At the DFT-r2SCAN level, MgLaSi (space group P4/nmm) shows a theoretical band gap of 0.00 eV. According to r2SCAN+rVV10 shifted to the HSE06 gap, V2PaTl3Se6 (space group C2/m) has a principal refractive index at 589 nm (axis nearly normal to the ab plane) of 3.32, a n (λ = 589 nm, E at 3° to a) of 3.71 and a refractive index along the b axis at 589 nm of 3.80. According to r2SCAN+rVV10 shifted to the HSE06 gap, HgFr4As2 (space group R-3m) has a theoretical optical absorption onset relative to Eg of 1.09 eV, a direct absorption onset at α = 10 μm⁻¹ of 2.30 eV, a direct optical absorption coefficient α at λ = 589 nm of 7.1 per μm and an ideal solar cell efficiency for a 0.5 μm thick absorber with direct absorption only of 9.2 %. According to DFT-r2SCAN, Ag2PdIrBa6 (space group R3) has an electronic density of states N(EF) with SO coupling of 0.72 per eV per atom. At the DFT-r2SCAN level, Cr2NiRu (space group P4/mmm) shows a Neel temperature of 1210 K, a magnetic ordering temperature in the mean-field approximation of 1590 K, an energy width of the spin-wave spectrum of 681 meV and a maximum spin wave speed c_max of 130 km/s. At the DFT-r2SCAN level, Mg2Pd4CuSb (space group R-3m) shows a Vzz at the Mg nucleus of 0.41 ×10²¹ V/m², a Mg-site field-gradient asymmetry parameter of 0.00, an absolute value of eQV_zz/h at the magnesium nucleus of 1.96 MHz, a highest zero-field quadrupole resonance frequency of the Mg nuclei of 0.589 MHz, a Vzz at the Cu nucleus of -0.73 ×10²¹ V/m² and a Cu-site field-gradient asymmetry parameter of 0.00. According to DFT-r2SCAN, Zn3AuCa2 (space group Cm) has an elastic constant C11 of 88.0 GPa, an elastic constant C12 of 42.2 GPa, an elastic constant C13 of 37.7 GPa, an elastic constant C22 of 107 GPa, an elastic constant C23 of 44.2 GPa and an elastic constant C33 of 80.9 GPa. According to DFT-r2SCAN, Cr4Hf2Ge3C3 (space group C2/c) has a plasma energy of 2.28 eV, a root-mean-square Fermi velocity of 2.29 ×10⁵ m/s, a product of electrical resistivity ρ and carrier mean free path λ of 23.6 ×10⁻¹⁶ Ω m², a lowest free-carrier plasma energy of 1.73 eV, a ħω_p (max) of 2.64 eV and a product of bulk resistivity and mean free path (ρ0λ) along the optimal axis of 18.8 ×10⁻¹⁶ Ω m². According to DFT-r2SCAN, Ir3NiSr2Si4 (space group P-4m2) has a Sr 4d partial density of states at the Fermi level per eV per Sr atom of 0.44, a Ni 3d partial density of states at the Fermi level per eV per Ni atom of 0.73, an Ir 5d partial density of states at the Fermi level per eV per Ir atom of 0.55 and a Si 3p partial density of states at the Fermi level per eV per Si atom of 0.42. At the DFT-r2SCAN level, HfY3Na3S8 (space group R-3m) shows an n-type DOS effective mass of 0.74 m₀, a Nc at room temperature of 1.6e+19 per cm³, an energy separation to the next conduction band of 0.17 eV, a hole mass of 1.0 m₀, a mh* (DOS) of 2.4 m₀ and a NV (300 K) of 9.3e+19 per cm³. At the DFT-r2SCAN level, Mo4V5Ti2 (space group C2/m) shows a K0 of 193 GPa. At the DFT-r2SCAN level, BaHfP2O8 (space group C2/m) shows an electron effective mass of 1.50 m₀. At the DFT-r2SCAN level, NiZr4C3 (space group P6_3/mmc) shows a Vzz at the Ni nucleus of 3.10 ×10²¹ V/m², a Ni-site field-gradient asymmetry parameter of 0.00, an absolute value of eQV_zz/h at the nickel nucleus of 12.1 MHz and a highest zero-field quadrupole resonance frequency of the Ni nuclei of 6.06 MHz. At the r2SCAN+rVV10 level, RhPtTe3 (space group R-3m) shows a ρλ along the worst axis of 31.7 ×10⁻¹⁶ Ω m². At the DFT-r2SCAN level, FeZr2 (space group I4/mcm) shows a site-averaged Fe spin moment (incl. induced contributions) of 1.57 μB. According to DFT-r2SCAN, MoBaO4 (space group P2_1/m) has an elastic constant C11 of 56.4 GPa, an elastic constant C12 of 43.6 GPa, an elastic constant C13 of 29.7 GPa, an elastic constant C22 of 78.3 GPa, an elastic constant C23 of 20.5 GPa and an elastic constant C33 of 66.8 GPa. According to DFT-r2SCAN, CaYF5 (space group C2/c) has a theoretical direct band gap of 7.98 eV. According to r2SCAN+rVV10, Bi3Sn (space group Pmmn) has an avg. Bader charge (Sn) of 0.13 e and an avg. Bader charge (Bi) of -0.04 e. At the r2SCAN+rVV10 level, Ba8SbP4 (space group C2/m) shows a crystal density of 3.62 g cm⁻³. At the DFT-r2SCAN level, Ta6BaO16 (space group Amm2) shows an n-type DOS effective mass of 1.5 m₀, a Nc at room temperature of 4.4e+19 per cm³, an energy separation to the next conduction band of 0.03 eV, a hole mass of 2.7 m₀, a mh* (DOS) of 3.6 m₀ and a NV (300 K) of 1.7e+20 per cm³. At the DFT-r2SCAN level, Th6Mn23-type Y6Fe23 (space group Fm-3m) shows an Y 4d partial density of states at the Fermi level per eV per Y atom of 0.37 and a Fe 3d partial density of states at the Fermi level per eV per Fe atom of 0.24. According to r2SCAN+U, NiRhF6 (space group Fm-3m) has a Vzz at the Ni nucleus of -3.37 ×10²¹ V/m², a Ni-site field-gradient asymmetry parameter of 0.00, an absolute value of eQV_zz/h at the nickel nucleus of 13.2 MHz, a highest zero-field quadrupole resonance frequency of the Ni nuclei of 6.60 MHz, a Vzz at the Rh nucleus of -25.3 ×10²¹ V/m² and a Rh-site field-gradient asymmetry parameter of 0.00. According to r2SCAN+rVV10, C2O2N2Br2 (space group P2_12_12_1) has a formation energy relative to the convex hull of 750 meV atom⁻¹, an atomisation energy per atom of 3.99 eV atom⁻¹ and a crystal density of 2.82 g cm⁻³. According to DFT-r2SCAN, Ir2TaHfSr (space group I-4m2) has a Sr 4d partial density of states at the Fermi level per eV per Sr atom of 0.41, a Hf 5d partial density of states at the Fermi level per eV per Hf atom of 0.69, a Ta 5d partial density of states at the Fermi level per eV per Ta atom of 0.99 and an Ir 5d partial density of states at the Fermi level per eV per Ir atom of 0.22.